DFT results

At the r²SCAN level, Ni7Pt(110) surface (Fm-3m, No. 225) (terminated by a half layer of Ni over Ni3Pt) shows a Ni surface-atom displacement along the outward normal, referenced to the slab center of -0.17 angstrom.
According to r²SCAN, the (001) surface of YRu4Sn6 (I-42m) (ending in 2 Sn over 2 Ru) has a Sn surface-atom displacement along the outward normal, referenced to the slab center of -0.01 angstrom.
According to r²SCAN, ZnBeSe2(010) surface (Cm, No. 8) (terminated by ZnBeSe2 over ZnBeSe2) has a Zn surface-atom displacement along the outward normal, referenced to the slab center of -0.40 angstrom and a Be surface-atom displacement along the outward normal, referenced to the slab center of -0.51 angstrom.
At the r²SCAN level, Sr2Pd(100) surface (Pnma, No. 62) (terminated by Sr over Sr and Pd) shows a Sr surface-atom displacement along the outward normal, referenced to the slab center of 0.05 angstrom.
At the r²SCAN level, L12 TaIr3(111) surface (Pm-3m, No. 221) (terminated by TaIr3 over TaIr3) shows an Ir surface-atom displacement along the outward normal, referenced to the slab center of -0.06 angstrom and a Ta surface-atom displacement along the outward normal, referenced to the slab center of -0.09 angstrom.
At the r²SCAN level, BaIrO3(001) surface (C2/c, No. 15) (terminated by a half layer of Ir over O) shows an Ir surface-atom displacement along the outward normal, referenced to the slab center of -0.81 angstrom.
At the r²SCAN level, LaScF6(100) surface (Fm-3m, No. 225) (terminated by F over LaScF4) shows a F surface-atom displacement along the outward normal, referenced to the slab center of -0.03 angstrom.
At the r2SCAN+U level, CaMoF6(0001) surface (R-3, No. 148) (terminated by a half layer of Ca over 3 F) shows a Ca surface-atom displacement along the outward normal, referenced to the slab center of -2.19 angstrom.
According to r²SCAN, the (010) surface of Gd2Si2O7 (Pnma) (ending in Gd over 2 O) has a Gd surface-atom displacement along the outward normal, referenced to the slab center of -0.46 angstrom.
At the r²SCAN level, the (001) surface of Li2CuO2 (C2/m) (ending in Li over O) shows a Li surface-atom displacement along the outward normal, referenced to the slab center of -0.04 angstrom.
At the r²SCAN level, ordered In0.5Ga0.5N(010) surface (Pmc21, No. 26) (terminated by N over Ga) shows a N surface-atom displacement along the outward normal, referenced to the slab center of -0.03 angstrom.
According to r²SCAN, Zr4N5(31-2) surface (C2/m, No. 12) (terminated by N over Zr4N3) has a N surface-atom displacement along the outward normal, referenced to the slab center of 0.11 angstrom.
At the r²SCAN level, Ni5Zn2Al(101) surface (I4/mmm, No. 139) (terminated by a half layer of Ni over Ni and Zn) shows a Ni surface-atom displacement along the outward normal, referenced to the slab center of -0.23 angstrom.
At the r²SCAN level, Ni3(O2)4(01-12) surface (R-3, No. 148) (terminated by a half layer of NiO2 over O) shows an O surface-atom displacement along the outward normal, referenced to the slab center of -0.07 angstrom and a Ni surface-atom displacement along the outward normal, referenced to the slab center of -0.73 angstrom.
According to r²SCAN, Fe5O7(101) surface (C2/m, No. 12) (terminated by O over O, O and Fe) has an O surface-atom displacement along the outward normal, referenced to the slab center of -0.25 angstrom.
At the r²SCAN level, BaY2CuO5(011) surface (Pnma, No. 62) (terminated by Cu over 2 O) shows a Cu surface-atom displacement along the outward normal, referenced to the slab center of -0.62 angstrom.
According to r²SCAN, α-PbO2-type MgF2(010) surface (terminated by 2 F over Mg) has a F surface-atom displacement along the outward normal, referenced to the slab center of 0.01 angstrom.
According to r²SCAN, BaMg2Si2(001) surface (I4/mmm, No. 139) (terminated by a half layer of Ba over Si) has a Ba surface-atom displacement along the outward normal, referenced to the slab center of 0.02 angstrom.
According to r²SCAN, the (0001) surface of UPdSn (P63/mmc) (ending in half a plane of U over PdSn) has a U surface-atom displacement along the outward normal, referenced to the slab center of -0.04 angstrom.
At the r²SCAN level, LiPrGe2(001) surface (Pnma, No. 62) (terminated by Ge over Li) shows a Ge surface-atom displacement along the outward normal, referenced to the slab center of 0.12 angstrom.
At the r²SCAN level, Y3Ge7(110) surface (Cmmm, No. 65) (terminated by a half layer of Ge over Ge and Ge) shows a Ge surface-atom displacement along the outward normal, referenced to the slab center of 0.07 angstrom.
According to r2SCAN+U, R-phase BiFeO3(11-20) surface (terminated by O over O and O) has an O surface-atom displacement along the outward normal, referenced to the slab center of -0.39 angstrom.
At the r²SCAN level, the (110) surface of In2S3 (I41/amd) (ending in half a plane of In over In3S6) shows an In surface-atom displacement along the outward normal, referenced to the slab center of -1.37 angstrom.
According to r²SCAN, the (0001) surface of Ca9Sn3O2 (P-3m1) (ending in Ca3Sn over O, Ca3Sn and O) has a Ca surface-atom displacement along the outward normal, referenced to the slab center of 0.01 angstrom and a Sn surface-atom displacement along the outward normal, referenced to the slab center of -0.09 angstrom.
At the r2SCAN+rVV10 level, the (10-1) surface of Ca2Sb2S5 (P21/c) (ending in Sb2S over S) shows a Sb surface-atom displacement along the outward normal, referenced to the slab center of -0.41 angstrom and a S surface-atom displacement along the outward normal, referenced to the slab center of -0.10 angstrom.
According to r²SCAN, the (100) surface of MgP2 (P43212) (ending in P over P and Mg) has a P surface-atom displacement along the outward normal, referenced to the slab center of -0.43 angstrom.
At the r²SCAN level, Sr2Zr7O16(01-12) surface (R-3, No. 148) (terminated by O over O, O, Zr and Sr) shows an O surface-atom displacement along the outward normal, referenced to the slab center of -0.04 angstrom.
At the r²SCAN level, CaMgPb(100) surface (Pnma, No. 62) (terminated by Ca over Mg) shows a Ca surface-atom displacement along the outward normal, referenced to the slab center of -0.30 angstrom.
At the r2SCAN+rVV10 level, BaPdSb(0001) surface (P-6m2, No. 187) (terminated by a half layer of Ba over PdSb) shows a Ba surface-atom displacement along the outward normal, referenced to the slab center of -0.45 angstrom.
According to r2SCAN+rVV10, HfTe4(110) surface (P4/mcc, No. 124) (terminated by Te over Te and Hf) has a Te surface-atom displacement along the outward normal, referenced to the slab center of -0.10 angstrom.
At the r²SCAN level, LaMgPd2Ge2(10-12) surface (P-3m1, No. 164) (terminated by Ge over LaMgPd2) shows a Ge surface-atom displacement along the outward normal, referenced to the slab center of -0.09 angstrom.
According to r²SCAN, LaRhS3(101) surface (Pnma, No. 62) (terminated by S over La) has a S surface-atom displacement along the outward normal, referenced to the slab center of -0.07 angstrom.